Within LDA, ordered In0.5Ga0.5 in Aem2, No. 39 (+1.2% uniaxial strain along [001]) is found to have a DOS within ~0.2 eV of E_F of 0.213 states/eV per atom, a strain energy of 0.575 meV atom⁻¹ and a uniaxial stress (+ tensile, − compressive) of 0.738 GPa.

WNbSSe3 in P3m1, No. 156 (+1% biaxial strain in the (0001) plane) was studied in PBE+D3(BJ), where its DOS within ~0.2 eV of E_F equals 0.456 states/eV per atom.

Within PBE+SOC, Sn2Ag3In2 in C2/m, No. 12 (+1.5% shear strain between [100] and [010]) is found to have a DOS within ~0.2 eV of E_F of 0.338 states/eV per atom, a strain energy of 0.391 meV atom⁻¹ and a shear stress component of 0.099 GPa.

Sn3InAu in Cc, No. 9 (-0.5% uniaxial strain along [001]) was studied in r2SCAN, where its DOS within ~0.2 eV of E_F equals 0.366 states/eV per atom, its strain energy equals 0.112 meV atom⁻¹ and its uniaxial stress (+ tensile, − compressive) equals -0.244 GPa.

Within PBEsol, CrNbN2 in P4/mmm, No. 123 (-1.5% uniaxial strain along [100]) is found to have a DOS within ~0.2 eV of E_F of 0.449 states/eV per atom, a Fermi-surface average of v_F of 6.001 10⁵ m/s, a near-E_F spin polarization of 2.07 %, a max. atomic spin moment m_s of 2.340 μB and a uniaxial stress (+ tensile, − compressive) of -6.162 GPa.

Within PBEsol, Lu2RuFeSi2 in P-4m2 (on the lattice of Ce2RuFeSi2) is found to have a DOS within ~0.2 eV of E_F of 0.781 states/eV per atom.

Within r2SCAN+D3(BJ), gray antimony (Sb) (-1% biaxial strain in the (0001) plane) (remark: doubtful) is found to have a DOS within ~0.2 eV of E_F of 0.107 states/eV per atom.

Within LDA, Co2CS in Pmn21, No. 31 (-1% biaxial strain in the (010) plane) is found to have a DOS within ~0.2 eV of E_F of 0.742 states/eV per atom.

Ag3LiSn2H4 in C2, No. 5 was studied in PBEsol, where its DOS within ~0.2 eV of E_F equals 0.211 states/eV per atom.

Ti3HfSi3Ge in Pm, No. 6 was studied in PBE, where its DOS within ~0.2 eV of E_F equals 0.306 states/eV per atom.

Within PBEsol, Cu2BiPS2 in I4/mmm, No. 139 is found to have a DOS within ~0.2 eV of E_F of 0.757 states/eV per atom.

SnMoSe2Te2 in P-6m2 was studied in PBE+D3(BJ), where its DOS within ~0.2 eV of E_F equals 0.325 states/eV per atom.

ReSnSe4 in P2/m, No. 10 was studied in LDA, where its DOS within ~0.2 eV of E_F equals 0.781 states/eV per atom, its near-E_F spin polarization equals 10.77 % and its max. atomic spin moment m_s equals 0.336 μB.

monoclinic tungsten diphosphide (-3% uniaxial strain along [010]) was studied in PBE, where its DOS within ~0.2 eV of E_F equals 0.258 states/eV per atom.

SnGe in P3m1 was studied in SCAN (remark: doubtful), where its DOS within ~0.2 eV of E_F equals 0.126 states/eV per atom.

Within PBE, MoVTa2P4 in Pm, No. 6 (+2% uniaxial strain along [010]) is found to have a DOS within ~0.2 eV of E_F of 0.410 states/eV per atom, a strain energy of 3.513 meV atom⁻¹ and a uniaxial stress (+ tensile, − compressive) of 3.593 GPa.

Within PW91, Ni3PtGe4 in P4/mmm, No. 123 (at 10 GPa) is found to have a DOS within ~0.2 eV of E_F of 0.475 states/eV per atom.

AlBiCe2O6 in P4/mmm, No. 123 was studied in PBE, where its DOS within ~0.2 eV of E_F equals 1.198 states/eV per atom, its near-E_F spin polarization equals 94.70 % and its max. atomic spin moment m_s equals 1.161 μB.

Within PBE, TaLiF3 in P63/mmc, No. 194 (-1.6% uniaxial strain along [1-100]) is found to have a DOS within ~0.2 eV of E_F of 0.913 states/eV per atom, a strain energy of 0.063 meV atom⁻¹ and a uniaxial stress (+ tensile, − compressive) of -0.102 GPa.

Cu3Co in Imm2 was studied in WC, where its DOS within ~0.2 eV of E_F equals 0.809 states/eV per atom, its Fermi-surface average of v_F equals 2.995 10⁵ m/s, its near-E_F spin polarization equals -51.25 % and its max. atomic spin moment m_s equals 1.381 μB.

CuSrPbO3 in Imm2, No. 44 was studied in PBE, where its DOS within ~0.2 eV of E_F equals 0.120 states/eV per atom.

NiTi3Si4 in Pm, No. 6 (-0.75% uniaxial strain along [001]) was studied in r2SCAN, where its DOS within ~0.2 eV of E_F equals 0.486 states/eV per atom.

ordered W0.5Mo0.5Si2 in C2/m, No. 12 was studied in PBE, where its DOS within ~0.2 eV of E_F equals 0.082 states/eV per atom.

Pd2PtFe in Fm-3m, No. 225 (at 6 GPa) was studied in WC, where its DOS within ~0.2 eV of E_F equals 0.817 states/eV per atom, its Fermi-surface average of v_F equals 3.071 10⁵ m/s, its near-E_F spin polarization equals -17.19 % and its max. atomic spin moment m_s equals 3.099 μB.

VZrSiGe in Pmm2, No. 25 (-1.2% biaxial strain in the (001) plane) was studied in vdW-DF-cx, where its DOS within ~0.2 eV of E_F equals 0.864 states/eV per atom, its strain energy equals 3.411 meV atom⁻¹ and its average of the two in-plane principal stresses (tension taken as positive) equals -2.697 GPa.

Within PBEsol, HfZrNb2N4 in P2/m (on the lattice of HfTiNb2N4) is found to have a DOS within ~0.2 eV of E_F of 0.328 states/eV per atom.

Cr3Ge in Pm-3m, No. 221 (-1.5% biaxial strain in the (111) plane) was studied in PBEsol (remark: doubtful: the average over energy may be far from the value at the Fermi level itself, and can even change the other way), where its DOS within ~0.2 eV of E_F equals 1.399 states/eV per atom.

Within LAK, ordered Ga0.5Al0.5 in C2/m, No. 12 (remark: doubtful: the k-mesh, or the interpolation on it, may be too coarse) is found to have a DOS within ~0.2 eV of E_F of 0.358 states/eV per atom.

rock-salt columbium carbide was studied in PBEsol, where its DOS within ~0.2 eV of E_F equals 0.361 states/eV per atom, its isotropic shear modulus μ (Hill approximation) equals 213.7 GPa, its E_VRH equals 524.9 GPa, its c11 equals 718.8 GPa, its c12 equals 123.3 GPa and its c44 equals 170.7 GPa. Experimentally, it has a shear modulus of 167 GPa (average shear modulus), a Young's modulus of 580 GPa, a C11 of 620 GPa (rock salt, single crystal), a C12 of 200 GPa (rock salt, single crystal) and a C44 of 150 GPa (rock salt, single crystal).

CrMo3N4 in P-6m2, No. 187 (-0.8% biaxial strain in the (0001) plane) was studied in PBE, where its DOS within ~0.2 eV of E_F equals 0.539 states/eV per atom, its strain energy equals 2.764 meV atom⁻¹ and its average of the two in-plane principal stresses (tension taken as positive) equals -5.777 GPa.

Within GFN1-xTB (tight binding), NbS2 in P-3m1 (on the lattice of PtS2) is found to have a DOS within ~0.2 eV of E_F of 1.706 states/eV per atom and a Fermi-surface average of v_F of 1.151 10⁵ m/s.

Within r2SCAN, MoW2C3 in P-6m2, No. 187 (-1% uniaxial strain along [11-20]) is found to have a DOS within ~0.2 eV of E_F of 0.159 states/eV per atom, a strain energy of 2.064 meV atom⁻¹ and a uniaxial stress (+ tensile, − compressive) of -6.340 GPa.